First-principles data

## trigonal HgCdSTe (#156), uniaxially strained by +1.5% along [11-20]
DFT (PBEsol) results
remark: without LO-TO splitting
highest phonon wavenumber at q = 0 (without LO–TO splitting): 239 1/cm

## rhombohedral HfSiC2 (#160), same cell size and shape as TiSiC2
PET-MAD-S 1.6 (machine-learned potential) results
remark: without LO-TO splitting
highest phonon wavenumber at q = 0 (without LO–TO splitting): 914 1/cm

## cubic ordered Hf0.75Zr0.25O2 (#215)
SevenNet-l3i5 (machine-learned potential) results
remark: without LO-TO splitting
highest phonon wavenumber at q = 0 (without LO–TO splitting): 703 1/cm

## orthorhombic In4TeSe2S (#42)
DFT (PBE) results
remark: without LO-TO splitting
highest phonon wavenumber at q = 0 (without LO–TO splitting): 282 1/cm

## rhombohedral FeCoO3 (#148)
PET-OMat-S (machine-learned potential) results
remark: without LO-TO splitting
highest phonon wavenumber at q = 0 (without LO–TO splitting): 667 1/cm

## rhombohedral ordered GaTe0.5Se0.5 (#160), uniaxial strain ∥ [1-100]: +2.25%, transverse dimensions constant
PBE+D3(BJ) results
remark: without LO-TO splitting
highest phonon wavenumber at q = 0 (without LO–TO splitting): 281 1/cm

## 2H-Au
SevenNet-l3i5 (machine-learned potential) results
remark: without LO-TO splitting
highest phonon wavenumber at q = 0 (without LO–TO splitting): 107 1/cm

## monoclinic Al2Sn2O7 (#12)
MACE-MPA-0 (machine-learned potential) results
remark: without LO-TO splitting
highest phonon wavenumber at q = 0 (without LO–TO splitting): 892 1/cm

## HgZnS2 (P3m1)
DFT (PBE) results
remark: without LO-TO splitting
highest phonon wavenumber at q = 0 (without LO–TO splitting): 307 1/cm

## rhombohedral LiCu3O2 (#166)
DFT (PBEsol) results
remark: without LO-TO splitting
highest phonon wavenumber at q = 0 (without LO–TO splitting): 747 1/cm

## PbSnAs2 (R3m)
DFT-LDA results
remark: without LO-TO splitting
highest phonon wavenumber at q = 0 (without LO–TO splitting): 253 1/cm

## tetragonal GaBP2 (#115)
DFT (PBE) results
remark: without LO-TO splitting
highest phonon wavenumber at q = 0 (without LO–TO splitting): 663 1/cm